Calculated properties

* titanium aluminum carbide Ti3AlC [R-3m], Tl at the Al position (Tl_Al), 1 in 7: PET-OMat-S (machine-learned potential) ΔE_sub 0.70 eV
* zirconium tantalum nitride ZrTa2N [P4/nmm], B at the N position (B_N), 1 in 8: DFT-PBEsol ΔE_sub 2.59 eV
* LaYAgCu [P4mm], Fe substituting for Cu, 1 in 8: DFT-r2SCAN ΔE_sub 1.44 eV
* yttrium nickel tin germanide Y4Ni2SnGe4 [P-1], As at the Ge position (As_Ge) (8-fold site), 1 in 12: SG4 (remark: doubtful: it includes the strain energy of another functional's geometry) ΔE_sub -0.41 eV
* intermetallic MgTaPd6 [P4/mmm], Cu at the Mg position (Cu_Mg), 1 in 4: DFT-PBEsol ΔE_sub 1.85 eV
* chalcopyrite cadmium germanium arsenide, Ag at the Ge position (Ag_Ge), 1 in 8: BLYP (remark: doubtful: it includes the strain energy of another functional's geometry) ΔE_sub 1.39 eV
* low cristobalite (silica), Zn at the Si position (Zn_Si), 1 in 8: DFT-HSE06 ΔE_sub 10.29 eV
* Ag2HgSnSe2Te2 [C2], Cd at the Ag position (Cd_Ag), 1 in 8: DFT (LDA) (remark: doubtful: it includes the strain energy of another functional's geometry) ΔE_sub -0.53 eV
* ε-tantalum nitride [P-62m], Ag at the Ta position (Ag_Ta) (3-fold site), 1 in 18: r2SCAN+SOC (remark: doubtful: it includes the strain energy of another functional's geometry) ΔE_sub 5.17 eV
* CaTi2O4 [Cmcm], Mg substituting for Ca, 1 in 6: r2SCAN+SOC (remark: doubtful: it includes the strain energy of another functional's geometry) ΔE_sub 1.48 eV
* barium hafnium nitride BaHf3N4 [P6_3/mmc], C at the N position (C_N) (3-fold site), 1 in 24: DFT-HSE06 (remark: doubtful: it includes the strain energy of another functional's geometry) ΔE_sub 2.26 eV
* intermetallic Ca4MgAg3 [P4/mmm], Au at the Ag position (Au_Ag) (site 2 of 3), 1 in 12: DFT-PBEsol ΔE_sub -0.89 eV
* Nb2WReSe8 [Pmm2], Sb substituting for Se (site 3 of 4), 1 in 16: HSE06+D3(BJ) (remark: doubtful: it includes the strain energy of another functional's geometry) ΔE_sub 0.97 eV
* KClF6 [R-3], Se substituting for Cl, 1 in 4: DFT-PBEsol ΔE_sub -5.62 eV
* Zr5Si3 [Fmmm], Ge substituting for Si (9-fold site), 1 in 12: DFT-HSE06 ΔE_sub 0.21 eV
* hexagonal Fe3Sn, Cd at the Fe position (Cd_Fe), 1 in 18: DFT-HSE06 (remark: doubtful: it includes the strain energy of another functional's geometry) ΔE_sub 0.79 eV
* barium strontium calcium selenide BaSr2CaSe4 [P2/m], Te at the Se position (Te_Se) (next to 2 Ba, 1 Ca and 3 Sr), 1 in 16: r2SCAN+D3(BJ)-ATM ΔE_sub 0.93 eV
* ordered Mg0.25Hg0.75S [P-43m], P at the S position (P_S), 1 in 32: DFT-PBEsol ΔE_sub 1.87 eV
* NiAs-type aluminum arsenide, Hg at the Al position (Hg_Al), 1 in 18: DFT (LDA) (remark: doubtful: it includes the strain energy of another functional's geometry) ΔE_sub 1.65 eV
* beryllium lanthanum aluminum sulfide BeLa3AlS7 [P6_3], Bi at the S position (Bi_S) (site 1 of 3), 1 in 28: DFT-HSE06 (remark: doubtful: it includes the strain energy of another functional's geometry) ΔE_sub 4.59 eV
* hafnium zirconium tantalum nitride Hf3Zr2TaN6 [P3m1], C at the N position (C_N) (site 5 of 6), 1 in 24: SevenNet-l3i5 (machine-learned potential) ΔE_sub 1.16 eV
* Fe2Co [P-6m2], Cu substituting for Co, 1 in 18: DFT-r2SCAN (remark: doubtful: the cells may be in different spin or electronic states, so their differences needn't come from the stated change) ΔE_sub -25.07 eV
* intermetallic MoPd7 [Fmmm], Cu at the Pd position (Cu_Pd) (next to 2 Mo and 10 Pd), 1 in 28: DFT-r2SCAN ΔE_sub 0.24 eV
* dicalcium aluminate [Fmmm], In at the Al position (In_Al) (4-fold site), 1 in 8: optB88-vdW (remark: doubtful: it includes the strain energy of another functional's geometry) ΔE_sub 4.71 eV
* NbSe2 [P63/mmc], As substituting for Nb (site 1 of 2), 1 in 12: rMS-RPBEl (remark: doubtful: it includes the strain energy of another functional's geometry) ΔE_sub 3.16 eV
* YRe4Si2 [P42/mnm], Ga substituting for Si, 1 in 8: BEEF-vdW (remark: doubtful: it includes the strain energy of another functional's geometry) ΔE_sub 1.24 eV
* kotulskite (palladium monotelluride) [P6_3/mmc], Zr at the Pd position (Zr_Pd), 1 in 16: DFT-r2SCAN ΔE_sub -1.07 eV
* potassium barium thallium iodide KBa2TlI6 [R3], Cs at the Ba position (Cs_Ba) (site 1 of 2), 1 in 8: MACE-MPA-0 (machine-learned potential) ΔE_sub 1.88 eV
* intermetallic Ca2Ir2GaAl [C2/c], Ag at the Ir position (Ag_Ir), 1 in 8: optB88-vdW (remark: doubtful: it includes the strain energy of another functional's geometry) ΔE_sub 0.97 eV
* In8P4As3Sb [P3m1], Se at the As position (Se_As) (site 3 of 3), 1 in 9: DFT-PBEsol ΔE_sub 0.04 eV
* intermetallic La2Pt3InGa4 [C222], Pb at the Ga position (Pb_Ga) (site 1 of 3), 1 in 12: rMS-RPBEl (remark: doubtful: it includes the strain energy of another functional's geometry) ΔE_sub 1.25 eV
* intermetallic AgAl [Fd-3m], Zn at the Al position (Zn_Al), 1 in 16: DFT-PBEsol ΔE_sub 0.13 eV